Calculated properties

PBEsol gives an isolated Nb adatom on Ti(0001) (unreacted adsorbed state) (remark: the same calculation in r2SCAN+rVV10 missed its lab check; the program warned about an electronic state; the slab's magnetism may be an artefact) an adsorption energy relative to the isolated gas-phase atom (positive = exothermic) of 6.11 eV.
RPBE on rescaled rev-vdW-DF2 geometries predicts that inward diffusion of N at the Sc-terminated ScSi(010) surface (axes c < a < b, the most weakly bound atom of an adsorbed layer of 10.3 N atoms/nm² (6 per cell), with the others left on the surface, from its most stable site up to 2.15 Å deep to that 2.15 to 4.3 Å deep) (remark: not checked against measurements) has an overall ΔE‡ (no ZPE correction) of 1.29 eV.
HSE06 ΔSCF on r²SCAN+rVV10 geometries gives a surface O atom (bonded to H and 2 Al, and to Al of the adsorbate; 0.1 Å above the adsorbate-free surface's top heavy atom) beside the adsorbed product of the step O-H* + O-AlBr2* → (O)2AlBr* + HBr (earlier: AlBr3 monomer binds at O-H and loses Br as HBr) on hydroxylated α-Al₂O₃ (0001) facet with bridge-bonded OH at a surface concentration of 15.3/nm² (θ = 0.73 nm⁻²) (remark: its lab check passed, but had no case like this; the product may have lower forms) an O 1s core-level binding energy (CLBE, from the surface's pre-adsorption vacuum level, aligned to one measured peak) of 536.98 eV and a XPS chemical shift of O 1s from the substrate component of 2.83 eV.
r²SCAN+rVV10 predicts that the band of the skeletal bend at N bonded to two C and Si (mixed with the motion of the slab's own bonds; one mode per cell) at the reacting site after the step HfCp(NMe2)3 → Hf(C5H5)(NMe2)2* + NMe2* on bare Si(100), with buckled dimers (p(2×2)) (1.2 nm² cell) (remark: the product may have lower forms) has a harmonic frequency of 393 cm⁻¹ and an ω_harm (D in place of H) of 338 cm⁻¹.